Computed values

rhombohedral Ni1 O6 Ti1 Y2 (R3) by r2SCAN+U -> electron effective mass m* 7.10 m_e
tetragonal Ti1 V1 Zn4 (P4/mmm) by r²SCAN -> unscreened plasma frequency 3.20 eV, RMS Fermi velocity 4.24 ×10⁵ m/s, ρ·λ 23.6 ×10⁻¹⁶ Ω m², smallest principal plasma frequency 2.82 eV, plasma frequency along the direction where it is highest 3.38 eV, ρ × λ (best axis) 20.5 ×10⁻¹⁶ Ω m²